Computed values

the aqueous cleavage of the Sn-O bond of Sn(CH3)(OH)2-OSn(OH)2CH3 (a cluster model of a tin-oxo resist) by HO2⁻ (keeping its O-O bond), 3 further explicit waters, etchant at 1 mol/L, an alternative to the lowest path found, a path on which the metal first binds the new group | r2SCAN-D4/SMD//B3LYP-D4 (remark: this method missed its lab check; the metal has fewer neighbors than in many solids, so may react far more easily than its film; the metal may hold too few waters; ωB97M-V's barriers on metals are below measured ones; forms with a further bridge, which can be much lower, were left out) | Gibbs energy barrier at 25 °C (largest rise from the reactants or any minimum reached first): 27.8 kJ/mol
amorphous-phase InGaZnO4, O atom (bonded to 1 Ga and 2 Zn; 2.99 Å from the defect) at an O vacancy with one H 2.1 Å away (charge -1; as H on metal; the missing O was bonded to 1 Ga and 2 Zn; the metals nearest to the vacant site are Zn at 1.4 Å, Ga at 1.6 Å, Zn at 2.8 Å, Zn at 3.4 Å and Zn at 3.6 Å) | HSE06 on r2SCAN geometries (remark: such values missed their lab check; a learned potential made the glass; metals trap two of the electrons, and in HSE06 such forms are almost never as stable as charge +1) | quadrupole coupling C_Q of ¹⁷O: 4.31 MHz
hydroxylated α-Al2O3(0001), with 5.1 terminal OH and 5.1 bridging OH per nm², surface O atom (bonded to Al, and to Si of the adsorbate; level with the adsorbate-free surface's top heavy atom) beside the adsorbed product of the step O-H* + SiMe3(NMe2) → O-SiMe3* + HNMe2, coverage 0.73 per nm² | HSE06 ΔSCF on r2SCAN+rVV10 geometries (remark: its lab check passed, but had no case like this; the product may have lower forms) | core-level O 1s binding energy (from the vacuum level of the adsorbate-free surface, calibrated to one measured line): 535.99 eV | core-level O 1s binding-energy shift (relative to the substrate's own line): -0.50 eV
sinoite (disilicon dinitride oxide), Cu_{Si} defect, net spin 4 μB at charge +1 and 3 μB at charge 0 | r²SCAN (remark: one charge would lose its carrier to a band; from an extrapolated curve; such values missed their lab check) | relaxation energy (charge +1, from the geometry of charge 0): 0.42 eV | Huang Rhys factor (charge +1, from the geometry of charge 0): 6.9
clean GaAs(110) surface after uptake of 17.7 Cl atoms/nm², removal of one surface atom as GaCl3(g), 1.35 nm² cell | rev-vdW-DF2//r2SCAN+rVV10 (remark: not checked against measurements; a rebuilt layer, which a real surface needn't reach; an upper bound) | removal energy (at the easiest site found, with any ligands taken from the surface): 0.71 eV
added Mo atom in a-SiCN:H (H content 21 at.%), mean over cells' lowest sites | PBEsol on r2SCAN geometries (remark: not checked against measurements; the glass is a bond-switching model; the guest binds to a flaw of the glass in some cells; this method may prefer other sites) | transition level above valence band (+1/0): 0.25 eV
reaction Ir(MeCp)(chd)* + H* → Ir(chd)* + MeCpH* on Ir(100), MeCpH: 1-methylcyclopentadiene, chd: 1,3-cyclohexadiene | harmonic transition-state theory on optB88-vdW//rev-vdW-DF2 (remark: the same calculation in rev-vdW-DF2 missed its lab check on barriers; the saddle is only one stage's, and another may be higher; the barrier may be far too high, as the path may not begin at the reactant's lowest pose; DFT didn't follow the whole path) | log10 of the backward rate constant in s⁻¹ (300 °C, per site at unit coverages): -1.2
HfZrO4 (hafnium zirconate) [Pc], Ga_{Hf}–Va_{O} center, on the O site with 2 Hf + 1 Zr neighbours at a mean 2.11 Å, net spin 1 μB at charge 0 and 0 μB at charge -1 | r²SCAN (remark: one charge is never the lowest (negative U); one vibration describes it poorly; the host also self-traps holes; such values missed their lab check) | emission width at 0 K (hole capture at charge -1): 0.46 eV
dissociation of adsorbed HCOOH into adsorbed HCO and OH on Rh(111) with 1.9 cyclopentadienyl (Cp) per nm² already adsorbed, 1.57 nm² cell | RPBE//rev-vdW-DF2 (remark: an adsorbed state may be short-lived) | activation barrier from the adsorbed reactant: 0.78 eV
Ga7AlAs8 [F-43m], Mn_{i} defect, an ordered alloy | r2SCAN with HSE06 band edges (remark: a lower state may be missing; such peaks were too low in GaN) | emission peak if radiative (hole capture at charge +1): 0.43 eV
amorphous indium-zinc oxide (1:2 In:Zn), H atom (neighbours Zn at 1.78 Å (which has 3 O), In at 1.86 Å (3 O); nearest O at 2.53 and 2.60 Å) at an O vacancy with two H 4.1 and 4.2 Å away (charge 0; as two H on metals; the missing O was bonded to 4 In; the metals nearest to the vacant site are In at 2.3 Å, In at 2.6 Å, In at 2.6 Å, In at 2.8 Å and Zn at 3.0 Å) | LAK on r2SCAN geometries (remark: such values missed their lab check, which had only other elements; a learned potential made the glass) | quadrupole coupling C_Q of ²H: 0.045 MHz | field-gradient asymmetry η: 0.77
α-gallium mononitride, Mn_{Ga}–Va_{Ga} center, charge 0, spin 5/2, about Cs symmetry, nucleus: Mn with 4 N at 1.72 to 1.98 Å, part of the defect and with the most spin | HSE (remark: may be spin-contaminated) | net spin on the atom (in its Voronoi cell): 3.189 electrons | net s spin on the atom (in its PAW sphere): 0.020 electrons | net p spin on the atom (in its PAW sphere): 0.037 electrons | net d spin on the atom (in its PAW sphere): 3.066 electrons
a free-standing (111) film of 6 cation layers cut from polar orthorhombic (Pca21) ZrO2, polar axis c, 1×2 cell, with 2 × (OH⁻ added on the positive face and H⁺ added on the negative face), doped with 2 Al for Zr and 1 O vacancy per 92 Å² cell, dopants in the middle layers | r2SCAN+rVV10 (remark: not checked against measurements) | solution energy (taking up corundum and giving off monoclinic ZrO2): 1.718 eV per Al
unsupported (101) nanosheet comprising 6 cationic layers of t-ZrO2 (P42/nmc), indexed on a 3.6 × 3.6 × 5.2 Å cell, with 2 H2O taken up on each face per 45 Å² cell | one-shot HSE06 on r2SCAN+rVV10 orbitals and geometries (remark: the same calculation in r2SCAN+rVV10 missed its lab check) | surface energy (mean of both faces, relative to the crystal and free H2O at 0 K): 0.30 J/m² | energy change from the bare film (per H2O taken up, negative if favorable): -1.222 eV
gas-phase dissociative electron attachment e⁻ + Cu(nacnac)(OH2) → Cu(OH2) + nacnac⁻, nacnac: N,N'-dimethyl-2,4-pentanediiminato | B2GP-PLYP-D3(BJ)//ωB97X-D3(BJ) (remark: not checked against measurements) | thermochemical threshold energy at 0 K: 2.10 eV
pristine AlN (10-10) facet, Ta atom (in Cl4Ta; bonded to 4 Cl, and to 2 N of the surface) of reacted TaCl5 (split into Cl4Ta (on Al and N) and Cl (on Al)), coverage 1.08 per nm² | HSE06 ΔSCF on r2SCAN+rVV10 geometries (remark: its lab check passed, but had no case like this; its calibration, in a metal, may not carry over; other products may be lower; less sure for a transition metal in a compound) | core-level Ta 4f7/2 binding energy (from the vacuum level of the adsorbate-free surface, calibrated to one measured line): 30.77 eV
α-cristobalite SiO2(101) with 4.9 single silanols per nm², N atom (in C9H23HfN2O; bonded to 2 C and Hf; one of 2 alike) of the adsorbed product of the step O-Hf(NEtMe)3* + iPrOH → O-Hf(NEtMe)2(OiPr)* + HNEtMe (earlier: Hf(NEtMe)4 binds at O-H and loses NEtMe as HNEtMe), coverage 0.61 per nm² | HSE06 ΔSCF on r2SCAN+rVV10 geometries (remark: not checked against measurements; the product may have lower forms) | core-level N 1s binding-energy shift (relative to N bonded to 2 C and Hf in gaseous Hf(NEtMe)4): -0.11 eV
initially bare (110) surface of rutile SnO2 after exchanging 2.3 oxygen atoms per square nanometer for 2 fluorine atoms apiece, 1.29 nm² cell | r2SCAN+rVV10 (remark: sensitive to the slab's thickness) | highest occupied level of the slab's upper half (relative to vacuum): -8.82 eV | lowest unoccupied level of the slab's upper half (relative to vacuum): -6.56 eV
monoclinic HfO2 [P21/c], Sr on Hf's site next to Ta on Hf's site, charge -1, atom: Sr with 7 O at 2.28 to 2.46 Å, part of the defect | r2SCAN ΔSCF (remark: such values missed their lab check, which had only other elements) | core-level Sr 3d binding-energy shift (relative to Sr on Hf's site at charge -2): 0.32 eV | initial-state part of the Sr 3d shift (relative to Sr on Hf's site at charge -2): 0.31 eV | final-state (screening) part of the Sr 3d shift (relative to Sr on Hf's site at charge -2): 0.01 eV
the aqueous cleavage of the Si-B bond of SiH2(OH)-BH3⁻ (a cluster model of boron-doped silicon) by HF2⁻ with NH4⁺, 3 further explicit waters, etchant at 1 mol/L, its parts already together, direct path with no adduct | DLPNO-CCSD(T)/CBS//B3LYP-D4 plus ωB97M-V/SMD solvation (remark: this method missed its lab check; no saddle was found, so a constrained structure stands in for it) | Gibbs energy of the second transition state relative to the separated reactants (Si-F forms and Si-B breaks, 25 °C): 51.6 kJ/mol
reaction Ru(Me-amd)2(CO)2* + O* → Ru(Me-amd)2(CO)* + CO2* on Ru(0001) precovered with 7.5 O per nm², 1.59 nm² cell, Me-amd: N,N'-dimethylacetamidinate | harmonic transition-state theory on r2SCAN+rVV10//rev-vdW-DF2 (remark: the same calculation in rev-vdW-DF2 missed its lab check on clean surfaces' barriers; the barrier may be far too high, as the path may not begin at the reactant's lowest pose; the barrier may be too low, as DFT didn't follow the whole path; DFT didn't follow the whole path; may be too fast, as any rise to the separated fragments isn't counted) | log10 of the forward rate constant in s⁻¹ (200 °C, per site at unit coverages): -6.8 | log10 of the forward rate constant in s⁻¹ (300 °C, per site at unit coverages): -3.3 | log10 of the forward rate constant in s⁻¹ (400 °C, per site at unit coverages): -0.8
the first intermediate in the aqueous cleavage of the Si-O bond of SiF3-OSi(OH)3 (a cluster model of SiO2) by OH⁻, 4 further explicit waters, etchant at 1 mol/L, associative path; at this point: adduct | B3LYP-D4/C-PCM | Si-O distance (bond to the leaving group): 1.621 Å
gas-phase ligand exchange between InCl3 and SiF4 to form InCl2F and SiClF3 | PBE0-D3(BJ)//ωB97X-D3(BJ) (remark: not checked against measurements) | reaction enthalpy at 298 K: 108.6 kJ/mol
hydroxylated wurtzite ZnO(10-10), with 3.0 terminal OH, 3.0 bridging OH and 3.0 H2O per nm², C atom (in C2H3O2; bonded to 2 O and C) of reacted acetic acid (split into C2H3O2 (on Zn) and H (on O)), coverage 0.75 per nm² | r2SCAN ΔSCF on r2SCAN+rVV10 geometries (remark: not checked against measurements; other products may be lower) | initial-state part of the C 1s shift (relative to C bonded to 2 O and C in gaseous AcOH): -0.15 eV